Relaxed structures from a DFT study of these cases:
- an O vacancy with added NH near the interface of amorphous SiO2 on β-Ga2O3(-201)
- an O vacancy near the interface of amorphous SiO2 on β-Ga2O3(-201)

They can include metastable forms and reference structures, such as a clean host or a free molecule. Learned potentials proposed many of the starting structures, and made any amorphous part.

A periodic cell (Ga60HNO155Si33, charge +3, net moment 1 μB), relaxed in r2SCAN:
250
Lattice="10.5862 0 0 0.3246 10.5813 0 0 0 27.0751" pbc="T T T"
Ga 7.999 0.577 0.341
Ga 4.096 6.804 0.301
Ga 10.272 2.888 0.596
Ga 1.744 4.769 0.677
O 9.76 1.122 0.866
O 3.498 5.156 0.925
O 5.833 7.115 0.935
O 8.05 9.387 0.899
O 8.966 6.542 1.061
O 2.064 0.355 1.213
O 1.404 3.057 1.184
Ga 6.375 8.815 1.244
O 10.765 8.892 1.258
O 6.95 1.645 1.398
O 3.043 7.989 1.367
O 4.114 2.408 1.509
O 5.135 10.092 1.465
O 9.07 3.856 1.566
O 6.287 4.45 1.567
O 0.835 5.978 1.698
Ga 9.048 8.444 2.25
Ga 0.144 0.074 2.267
Ga 5.315 1.19 2.26
Ga 4.424 4.108 2.301
Ga 2.452 2.063 2.407
Ga 7.547 3.144 2.357
Ga 6.59 6.196 2.443
Ga 1.482 7.552 2.411
Ga 3.517 9.605 2.37
Ga 9.705 5.461 2.527
O 7.193 8.018 2.991
O 1.719 9.309 3.317
O 9.529 10.029 3.27
O 3.516 0.736 3.437
O 0.803 1.488 3.35
O 5.841 2.998 3.423
O 5.064 5.673 3.405
O 10.037 7.276 3.421
O 2.962 3.636 3.487
O 7.947 5.304 3.455
O 6.351 0.152 3.625
O 8.563 2.247 3.701
O 4.528 8.546 3.66
O 10.702 4.382 3.758
O 2.316 6.535 3.791
Ga 8.047 0.564 4.179
Ga 10.267 2.668 4.22
Ga 6.171 9.091 4.234
Ga 1.824 4.831 4.256
Ga 4.027 6.897 4.274
Ga 1.562 9.44 5.206
Ga 3.427 0.961 5.275
Ga 5.621 3.126 5.267
Ga 7.807 5.242 5.309
Ga 9.967 7.34 5.281
O 5.112 1.449 5.848
O 7.306 3.573 5.88
O 9.481 5.679 5.922
O 1.052 7.798 5.877
O 3.23 9.87 5.852
O 0.07 0.052 6.01
O 6.603 6.43 6.033
O 8.754 8.523 6.005
O 7.896 0.722 6.053
O 2.282 2.156 6.092
O 10.112 2.833 6.092
O 4.46 4.277 6.099
O 1.702 4.944 6.124
O 3.869 7.051 6.122
O 6.031 9.189 6.071
Ga 9.414 10.055 7.025
Ga 6.118 0.385 7.093
Ga 0.715 1.574 7.067
Ga 8.321 2.479 7.077
Ga 2.913 3.686 7.118
Ga 10.527 4.571 7.118
Ga 5.075 5.813 7.105
Ga 2.102 6.691 7.106
Ga 7.226 7.945 7.085
Ga 4.253 8.824 7.102
O 9.511 1.238 8.081
O 5.477 7.581 8.108
O 2.719 8.226 8.137
O 7.636 9.7 8.071
O 4.884 10.371 8.118
O 6.792 1.892 8.176
O 1.137 3.348 8.157
O 8.965 3.968 8.202
O 3.319 5.434 8.152
O 0.557 6.104 8.152
O 1.693 0.52 8.336
O 8.242 6.861 8.347
O 10.412 8.988 8.284
O 3.924 2.627 8.416
O 6.099 4.756 8.353
Ga 9.954 7.301 8.829
Ga 1.523 9.414 8.84
Ga 3.382 0.946 8.937
Ga 7.783 5.176 8.919
Ga 5.617 3.082 8.968
Ga 9.347 1.408 9.905
Ga 5.329 7.721 9.948
Ga 7.477 9.89 9.908
Ga 0.995 3.501 10.005
Ga 3.218 5.523 10
O 7.011 8.203 10.495
O 9.178 10.314 10.451
O 0.416 1.857 10.562
O 2.687 3.879 10.645
O 4.882 6.049 10.575
O 2.056 6.766 10.717
O 9.85 7.372 10.705
O 4.238 8.95 10.746
O 1.368 9.447 10.707
O 6.027 0.445 10.796
O 3.124 1.035 10.796
O 5.636 3.313 10.827
O 7.654 5.283 10.823
O 10.391 4.645 10.885
O 8.341 2.377 11.227
Ga 8.073 7.11 11.594
Ga 10.259 9.22 11.624
Ga 0.546 6.203 11.696
Ga 2.691 8.324 11.651
Ga 1.439 0.85 11.84
Ga 4.787 10.529 11.843
Ga 8.834 4.174 11.927
Ga 5.8 4.949 11.872
Ga 6.457 1.959 11.961
Ga 3.556 2.941 12.128
O 10.426 0.224 12.643
O 8.701 8.694 12.553
O 2.935 10.084 12.623
O 4.764 1.668 12.744
O 6.37 6.673 12.671
O 0.714 7.873 12.829
Ga 9.165 1.467 12.93
O 1.944 2.349 12.948
O 4.225 4.548 12.905
O 8.996 5.933 12.926
O 1.464 5.171 13.005
O 3.568 7.366 13.02
O 6.933 3.739 13.169
O 7.504 0.845 13.263
O 9.708 3.16 13.319
N 5.615 9.582 13.414
Ga 7.474 9.633 13.439
Ga 3.078 5.769 13.737
Ga 0.852 3.587 13.772
Ga 5.242 7.768 13.764
H 5.274 10.169 14.178
Si 8.482 6.434 14.435
O 7.328 7.619 14.427
Si 0.558 7.89 14.471
Si 6.968 3.819 14.855
O 0.899 9.386 14.928
O 9.749 7.253 15.044
O 1.641 6.832 15.062
O 7.893 5.131 15.185
O 4.744 7.181 15.392
O 7.61 2.467 15.469
O 5.491 3.986 15.524
O 0.697 4.212 15.47
O 9.244 0.356 15.579
O 3.115 5.146 15.7
Si 1.478 5.49 16.02
Si 0.474 10.425 16.107
O 1.135 1.126 16.292
Si 8.089 1.217 16.385
O 3.218 2.767 16.385
Si 4.166 4.068 16.445
O 6.842 0.287 16.846
Si 4.808 7.977 16.773
O 3.871 9.327 16.812
O 6.358 8.431 17.052
Si 2.118 1.984 17.296
O 0.912 5.963 17.412
O 0.48 9.509 17.422
O 8.9 1.703 17.675
O 4.452 4.533 17.966
O 4.224 7.096 18.003
Si 6.738 9.722 17.964
O 3.054 1.035 18.177
O 8.119 4.13 18.176
O 1.308 2.946 18.315
Si 3.789 10.077 18.276
Si 4.851 5.871 18.849
O 6.452 6.088 18.799
Si 10.736 6.263 18.825
O 9.12 6.416 18.751
O 5.35 10.041 18.788
Si 8.457 2.705 18.855
Si 0.956 9.198 18.951
O 7.984 9.452 18.96
Si 7.882 5.434 19.119
O 2.549 9.444 19.122
O 0.733 7.655 19.343
O 7.073 2.176 19.513
Si 0.635 3.412 19.737
O 9.729 2.784 19.844
O 0.538 5.026 19.769
O 10.495 10.097 19.816
Si 8.949 9.753 20.247
O 4.285 5.884 20.358
O 7.859 4.929 20.651
Si 6.871 1.54 21.003
O 1.467 2.989 21.033
O 7.976 0.377 21.08
O 5.366 0.969 21.164
O 9.073 8.512 21.283
O 3.228 10.323 21.718
Si 7.257 4.309 22.03
Si 4.357 5.569 21.972
O 7.284 2.69 22.058
Si 4.106 0.795 22.166
O 5.697 4.695 22.19
O 3.497 2.253 22.425
Si 2.3 3.315 22.383
O 2.992 4.774 22.356
O 0.841 8.797 22.531
Si 9.785 8.628 22.742
Si 2.115 9.782 22.828
O 4.478 6.852 22.968
O 8.218 4.881 23.189
O 1.145 0.562 23.391
O 9.21 9.967 23.48
O 4.698 0.297 23.586
O 9.302 7.312 23.561
O 1.332 3.122 23.703
O 3.043 9.165 24
Si 8.239 6.203 24.117
O 6.715 6.667 24.256
Si 0.806 1.752 24.394
Si 5.178 7.11 24.438
Si 4.375 9.861 24.642
O 9.805 1.615 24.704
Si 8.922 0.228 24.851
O 5.394 8.664 24.919
O 7.601 0.674 25.65
O 8.684 5.792 25.61
O 4.275 6.465 25.613
O 1.489 1.507 25.878
O 9.903 9.729 25.909
O 3.674 0.058 26.025
O 10.805 7.239 26.304
O 1.792 9.405 26.327
Si 2.192 0.239 26.63
O 10.701 4.635 26.709
Si 9.769 6.05 26.744
Si 0.358 8.797 26.666

A periodic cell (Ga60HNO155Si33, charge +3, net moment 1 μB), relaxed in r2SCAN:
250
Lattice="10.5862 0 0 0.3246 10.5813 0 0 0 27.0751" pbc="T T T"
Ga 8.004 0.597 0.35
Ga 4.109 6.824 0.282
Ga 10.294 2.896 0.585
Ga 1.77 4.785 0.686
O 9.78 1.127 0.854
O 3.528 5.168 0.912
O 5.826 7.171 0.908
O 8.06 9.409 0.912
O 1.451 3.047 1.143
O 8.975 6.539 1.056
O 2.087 0.379 1.22
Ga 6.384 8.84 1.265
O 10.768 8.898 1.263
O 6.941 1.638 1.417
O 3.051 8.002 1.371
O 6.296 4.493 1.5
O 5.156 10.131 1.509
O 4.162 2.412 1.553
O 9.11 3.851 1.571
O 0.853 5.985 1.702
Ga 0.139 0.079 2.263
Ga 7.474 3.242 2.255
Ga 4.569 4.231 2.304
Ga 6.637 6.141 2.332
Ga 9.05 8.454 2.261
Ga 5.402 1.137 2.415
Ga 1.489 7.563 2.416
Ga 3.529 9.612 2.365
Ga 2.383 2.091 2.464
Ga 9.718 5.466 2.525
O 7.215 7.996 2.973
O 1.733 9.334 3.317
O 9.541 10.048 3.278
O 3.518 0.801 3.432
O 0.76 1.517 3.351
O 5.699 2.854 3.438
O 3.002 3.675 3.401
O 5.128 5.724 3.444
O 10.063 7.294 3.418
O 7.984 5.315 3.451
O 6.392 0.087 3.688
O 8.495 2.297 3.667
O 0.149 4.391 3.745
O 4.54 8.581 3.678
O 2.34 6.547 3.788
Ga 8.072 0.598 4.184
Ga 10.196 2.711 4.195
Ga 1.857 4.838 4.24
Ga 4.048 6.922 4.274
Ga 6.22 9.012 4.261
Ga 1.553 9.431 5.207
Ga 3.422 0.947 5.295
Ga 5.586 3.082 5.271
Ga 7.783 5.234 5.286
Ga 9.957 7.328 5.278
O 3.224 9.859 5.849
O 5.097 1.413 5.889
O 7.271 3.563 5.861
O 9.463 5.669 5.913
O 1.044 7.789 5.871
O 0.063 0.045 6.006
O 6.599 6.421 6.043
O 8.743 8.514 6.002
O 7.9 0.726 6.057
O 2.268 2.156 6.074
O 10.088 2.833 6.075
O 4.442 4.259 6.093
O 1.702 4.937 6.108
O 3.866 7.047 6.125
O 6.029 9.162 6.089
Ga 9.408 10.048 7.022
Ga 6.113 0.364 7.111
Ga 0.7 1.573 7.053
Ga 8.303 2.475 7.068
Ga 2.9 3.68 7.119
Ga 10.512 4.566 7.101
Ga 5.067 5.797 7.1
Ga 2.097 6.683 7.099
Ga 7.222 7.928 7.099
Ga 4.251 8.807 7.108
O 9.509 1.237 8.076
O 1.123 3.343 8.142
O 3.309 5.424 8.148
O 0.55 6.093 8.139
O 5.469 7.563 8.117
O 2.708 8.218 8.134
O 7.636 9.692 8.076
O 4.878 10.347 8.135
O 6.786 1.882 8.182
O 8.95 3.962 8.19
O 1.688 0.516 8.323
O 10.406 8.979 8.279
O 3.913 2.616 8.413
O 6.088 4.743 8.352
O 8.239 6.851 8.354
Ga 9.953 7.291 8.826
Ga 1.516 9.412 8.834
Ga 3.374 0.934 8.936
Ga 7.771 5.165 8.916
Ga 5.605 3.07 8.968
Ga 9.34 1.404 9.899
Ga 7.472 9.884 9.913
Ga 0.986 3.495 9.994
Ga 3.211 5.517 9.996
Ga 5.32 7.714 9.952
O 9.174 10.31 10.446
O 7.003 8.197 10.496
O 0.41 1.852 10.554
O 2.677 3.872 10.638
O 4.873 6.041 10.577
O 2.047 6.761 10.712
O 9.846 7.365 10.701
O 1.363 9.446 10.7
O 6.02 0.438 10.796
O 3.117 1.03 10.795
O 5.624 3.303 10.827
O 7.645 5.275 10.821
O 4.229 8.944 10.75
O 10.382 4.639 10.875
O 8.334 2.37 11.225
Ga 8.068 7.103 11.589
Ga 10.254 9.217 11.619
Ga 0.537 6.196 11.69
Ga 2.679 8.318 11.65
Ga 1.431 0.846 11.835
Ga 4.779 10.522 11.844
Ga 8.827 4.166 11.922
Ga 5.793 4.941 11.871
Ga 6.45 1.951 11.962
Ga 3.55 2.931 12.119
O 8.696 8.689 12.545
O 10.419 0.22 12.639
O 2.925 10.078 12.623
O 4.757 1.66 12.744
O 6.364 6.665 12.671
O 0.712 7.871 12.823
Ga 9.157 1.46 12.929
O 1.938 2.343 12.944
O 4.217 4.538 12.9
O 8.992 5.929 12.921
O 1.455 5.165 12.998
O 3.562 7.358 13.016
O 6.928 3.733 13.165
O 7.498 0.835 13.262
O 9.702 3.154 13.314
N 5.609 9.575 13.412
Ga 7.469 9.62 13.442
Ga 3.07 5.76 13.727
Ga 0.846 3.581 13.768
Ga 5.234 7.762 13.76
H 5.268 10.16 14.178
Si 8.48 6.433 14.429
O 7.328 7.62 14.424
Si 0.556 7.889 14.465
Si 6.965 3.816 14.851
O 0.897 9.384 14.922
O 9.748 7.25 15.037
O 1.639 6.829 15.053
O 7.888 5.13 15.178
O 4.745 7.182 15.391
O 7.608 2.465 15.464
O 5.487 3.982 15.519
O 0.693 4.211 15.464
O 9.244 0.356 15.574
O 3.112 5.143 15.69
Si 1.476 5.489 16.012
Si 0.473 10.424 16.102
O 1.133 1.124 16.291
Si 8.087 1.215 16.38
O 3.213 2.766 16.383
Si 4.162 4.066 16.438
O 6.841 0.283 16.841
Si 4.81 7.981 16.77
O 3.875 9.333 16.807
O 6.359 8.431 17.055
Si 2.114 1.985 17.296
O 0.912 5.967 17.402
O 0.479 9.505 17.415
O 8.894 1.701 17.672
O 4.447 4.535 17.958
O 4.218 7.1 17.997
Si 6.739 9.724 17.965
O 3.051 1.037 18.179
O 8.109 4.129 18.164
O 1.302 2.946 18.314
Si 3.791 10.079 18.273
O 9.113 6.419 18.731
Si 8.447 2.706 18.849
Si 4.847 5.874 18.839
O 6.447 6.091 18.785
Si 10.73 6.266 18.813
O 5.351 10.046 18.787
Si 0.958 9.197 18.944
O 7.985 9.459 18.964
Si 7.876 5.436 19.105
O 2.551 9.441 19.115
O 0.728 7.655 19.336
O 7.064 2.177 19.511
Si 0.623 3.417 19.732
O 9.719 2.788 19.837
O 0.526 5.031 19.757
O 10.502 10.1 19.81
Si 8.958 9.761 20.245
O 4.283 5.887 20.347
O 7.857 4.934 20.637
Si 6.879 1.542 21.005
O 1.444 3.006 21.037
O 7.998 0.393 21.076
O 5.387 0.945 21.18
O 9.079 8.525 21.286
O 3.244 10.314 21.722
Si 7.259 4.319 22.02
Si 4.36 5.578 21.961
O 7.286 2.7 22.054
Si 4.109 0.804 22.163
O 5.699 4.703 22.181
O 3.503 2.271 22.365
Si 2.303 3.329 22.37
O 2.993 4.789 22.35
O 0.846 8.799 22.539
Si 9.787 8.64 22.748
Si 2.121 9.787 22.828
O 4.489 6.867 22.946
O 8.225 4.894 23.172
O 1.145 0.576 23.364
O 9.22 9.986 23.482
O 4.666 0.358 23.614
O 9.293 7.329 23.567
O 1.359 3.125 23.706
O 3.04 9.188 24.018
Si 8.241 6.205 24.116
O 6.713 6.649 24.27
Si 0.828 1.754 24.388
Si 5.183 7.128 24.419
Si 4.383 9.875 24.646
O 9.832 1.621 24.722
Si 8.937 0.239 24.858
O 5.426 8.687 24.86
O 8.707 5.78 25.599
O 4.249 6.517 25.587
O 7.619 0.695 25.656
O 1.533 1.495 25.86
O 9.908 9.726 25.906
O 3.699 0.027 26.063
O 0.226 7.24 26.308
O 1.794 9.403 26.343
Si 2.205 0.229 26.637
O 0.143 4.64 26.709
Si 9.779 6.045 26.741
Si 0.357 8.797 26.671

A periodic cell (Ga60HNO155Si33, charge +4), relaxed in r2SCAN:
250
Lattice="10.5862 0 0 0.3246 10.5813 0 0 0 27.0751" pbc="T T T"
Ga 4.091 6.832 0.317
Ga 7.99 0.595 0.366
Ga 10.266 2.888 0.608
Ga 1.754 4.766 0.671
O 9.767 1.116 0.854
O 3.507 5.162 0.875
O 5.815 7.166 0.914
O 8.045 9.402 0.909
O 8.985 6.527 1.05
O 2.062 0.361 1.225
O 1.415 3.046 1.153
Ga 6.367 8.843 1.291
O 10.761 8.889 1.266
O 6.93 1.655 1.413
O 3.02 8 1.378
O 4.115 2.397 1.522
O 6.286 4.482 1.508
O 5.125 10.121 1.5
O 9.073 3.851 1.575
O 0.839 5.976 1.699
Ga 0.142 0.086 2.274
Ga 7.46 3.233 2.329
Ga 4.525 4.128 2.251
Ga 9.029 8.472 2.278
Ga 5.326 1.19 2.359
Ga 2.434 2.087 2.426
Ga 6.588 6.142 2.364
Ga 1.44 7.578 2.422
Ga 3.513 9.616 2.392
Ga 9.69 5.457 2.54
O 7.195 7.995 2.978
O 0.783 1.517 3.343
O 1.712 9.33 3.325
O 9.529 10.053 3.277
O 2.98 3.675 3.426
O 5.069 5.683 3.405
O 10.039 7.288 3.413
O 3.504 0.767 3.453
O 5.784 2.879 3.465
O 7.948 5.295 3.452
O 6.367 0.1 3.64
O 8.524 2.277 3.673
O 10.711 4.38 3.742
O 4.528 8.549 3.662
O 2.295 6.547 3.789
Ga 8.041 0.59 4.19
Ga 10.226 2.683 4.223
Ga 1.831 4.822 4.252
Ga 4.026 6.894 4.267
Ga 6.189 9.039 4.258
Ga 1.54 9.443 5.218
Ga 3.411 0.953 5.307
Ga 5.596 3.088 5.287
Ga 7.78 5.226 5.305
Ga 9.939 7.33 5.285
O 1.044 7.777 5.845
O 3.22 9.851 5.841
O 5.095 1.413 5.881
O 7.285 3.553 5.876
O 9.466 5.66 5.898
O 0.05 0.048 6.014
O 6.582 6.419 6.022
O 8.731 8.52 5.994
O 7.886 0.721 6.061
O 2.254 2.155 6.082
O 10.086 2.82 6.089
O 4.433 4.264 6.081
O 1.68 4.929 6.11
O 3.845 7.036 6.108
O 6.016 9.166 6.082
Ga 9.393 10.048 7.041
Ga 6.106 0.363 7.121
Ga 0.691 1.572 7.088
Ga 8.302 2.465 7.097
Ga 2.883 3.68 7.126
Ga 10.501 4.558 7.119
Ga 5.055 5.799 7.103
Ga 2.084 6.672 7.098
Ga 7.21 7.924 7.095
Ga 4.243 8.807 7.104
O 9.497 1.222 8.103
O 3.284 5.423 8.13
O 0.538 6.093 8.138
O 5.449 7.552 8.092
O 2.693 8.215 8.114
O 7.619 9.679 8.079
O 4.862 10.354 8.121
O 6.774 1.876 8.186
O 1.105 3.329 8.16
O 8.95 3.958 8.186
O 1.696 0.501 8.323
O 6.091 4.73 8.334
O 8.24 6.832 8.32
O 10.415 8.957 8.253
O 3.918 2.625 8.383
Ga 9.939 7.285 8.842
Ga 3.375 0.953 8.94
Ga 7.773 5.155 8.923
Ga 1.513 9.405 8.854
Ga 5.599 3.068 8.979
Ga 9.346 1.355 9.949
Ga 5.28 7.663 9.943
Ga 7.444 9.829 9.935
Ga 0.947 3.45 10.028
Ga 3.142 5.518 9.984
O 6.979 8.122 10.439
O 9.166 10.242 10.409
O 4.839 5.968 10.49
O 0.428 1.786 10.575
O 2.644 3.864 10.615
O 2.019 6.766 10.745
O 9.818 7.338 10.705
O 4.184 8.916 10.683
O 1.329 9.43 10.698
O 5.995 0.381 10.817
O 3.167 1.103 10.782
O 5.609 3.244 10.841
O 7.649 5.218 10.804
O 10.351 4.598 10.916
O 8.326 2.307 11.271
Ga 7.996 7.051 11.604
Ga 10.223 9.18 11.628
Ga 0.493 6.181 11.709
Ga 2.664 8.347 11.721
Ga 5.765 4.925 11.839
Ga 1.459 0.751 11.891
Ga 4.696 10.471 11.854
Ga 6.469 1.87 11.973
Ga 3.536 2.864 12.049
Ga 8.781 4.138 11.986
O 8.613 8.684 12.485
O 10.388 0.178 12.644
O 6.351 6.55 12.62
O 2.936 10.027 12.647
O 4.768 1.62 12.76
O 0.707 7.876 12.828
O 1.938 2.316 12.934
O 4.198 4.466 12.86
O 8.979 5.971 12.943
Ga 9.153 1.422 13.02
O 1.435 5.152 13.003
O 3.62 7.293 12.992
O 6.975 3.736 13.162
O 7.489 0.788 13.338
O 9.704 3.128 13.355
N 5.593 9.532 13.394
Ga 7.475 9.563 13.594
Ga 3.076 5.71 13.673
Ga 5.337 7.665 13.716
Ga 0.857 3.554 13.77
H 5.17 10.036 14.178
Si 8.458 6.566 14.44
O 7.405 7.84 14.536
Si 0.59 7.902 14.474
Si 6.994 3.883 14.839
O 0.915 9.4 14.935
O 1.688 6.851 15.043
O 9.805 7.248 15.052
O 7.823 5.259 15.169
O 4.828 7.199 15.392
O 9.28 0.425 15.547
O 7.664 2.553 15.486
O 5.506 3.996 15.493
O 0.749 4.209 15.468
O 3.153 5.165 15.67
Si 1.512 5.509 15.99
Si 0.499 10.463 16.085
O 1.16 1.163 16.27
Si 8.119 1.273 16.364
O 3.246 2.793 16.389
Si 4.197 4.093 16.422
O 6.878 0.326 16.82
Si 4.855 8.01 16.763
O 3.913 9.358 16.796
O 6.393 8.466 17.09
Si 2.128 2.021 17.28
O 0.955 5.981 17.39
O 0.484 9.576 17.421
O 8.922 1.722 17.676
O 4.486 4.563 17.943
O 4.246 7.13 17.987
Si 6.774 9.781 17.956
O 3.055 1.064 18.172
O 8.113 4.15 18.166
O 1.317 2.969 18.312
Si 3.818 10.111 18.253
O 9.147 6.432 18.72
Si 8.469 2.728 18.844
Si 4.872 5.9 18.823
O 6.472 6.126 18.799
Si 10.767 6.288 18.79
O 5.378 10.111 18.773
Si 0.98 9.235 18.931
O 8.014 9.521 18.963
Si 7.901 5.465 19.099
O 2.578 9.472 19.102
O 0.751 7.688 19.31
O 7.09 2.188 19.513
Si 0.643 3.448 19.725
O 9.735 2.829 19.84
O 0.563 5.063 19.754
O 10.538 10.123 19.832
Si 8.987 9.793 20.244
O 4.295 5.902 20.333
O 7.882 4.964 20.636
Si 6.904 1.558 21.005
O 1.457 3.026 21.036
O 8.033 0.421 21.092
O 5.413 0.951 21.19
O 9.089 8.545 21.277
O 3.261 10.326 21.718
Si 4.369 5.586 21.938
Si 7.277 4.34 22.006
O 7.291 2.723 22.054
Si 4.122 0.819 22.152
O 5.717 4.728 22.174
O 3.517 2.285 22.358
Si 2.31 3.343 22.369
O 3.01 4.801 22.35
O 0.858 8.81 22.53
Si 9.801 8.653 22.734
Si 2.128 9.8 22.816
O 4.505 6.874 22.939
O 8.234 4.912 23.169
O 1.161 0.589 23.358
O 9.232 9.992 23.481
O 4.666 0.383 23.62
O 9.307 7.343 23.559
O 1.374 3.134 23.709
O 3.049 9.193 24.004
Si 8.261 6.221 24.108
O 6.727 6.67 24.269
Si 0.844 1.762 24.392
Si 5.199 7.145 24.403
Si 4.375 9.894 24.643
O 9.846 1.617 24.728
O 5.436 8.709 24.834
Si 8.954 0.237 24.862
O 8.706 5.795 25.594
O 4.26 6.585 25.595
O 7.629 0.687 25.658
O 1.551 1.493 25.857
O 9.909 9.715 25.907
O 3.7 0.015 26.067
O 0.239 7.232 26.307
O 1.795 9.403 26.335
Si 2.206 0.23 26.65
O 10.71 4.63 26.706
Si 9.785 6.042 26.738
Si 0.361 8.79 26.677
